Calculated properties

r2SCAN predicts that hexagonal AuTi<sub>4</sub>AsC<sub>2</sub> (space group P-6m2) (in the Ti<sub>4</sub>AuAsN<sub>2</sub> lattice) has a mean distance to the nearest neighbour of 2.266 Å and a mean distance from the C site to its 6 nearest neighbours of 2.128 Å.
r2SCAN gives orthorhombic Zn<sub>3</sub>Pt<sub>5</sub> (space group Cmmm) (+2% uniaxial deformation along [001], cell otherwise fixed) a mean distance to the nearest neighbour of 2.681 Å, a shortest distance from Pt to its first shell of neighbours of 2.627 Å and a longest distance from Pt to its first shell of neighbours of 2.862 Å.
r2SCAN gives rhombohedral In<sub>5</sub>N<sub>4</sub>P (space group R3m) (+2% uniaxial deformation along [11-20], cell otherwise fixed) a mean distance to the nearest neighbour of 2.207 Å, a shortest distance from N to its first shell of neighbours of 2.156 Å and a longest distance from N to its first shell of neighbours of 2.233 Å.
PBEsol gives rhombohedral ReCaF<sub>6</sub> (space group R-3) (-2.4% uniaxial deformation along [0001], cell otherwise fixed) a mean distance to the nearest neighbour of 1.988 Å, a shortest distance from F to its first shell of neighbours of 1.952 Å and a longest distance from F to its first shell of neighbours of 1.952 Å.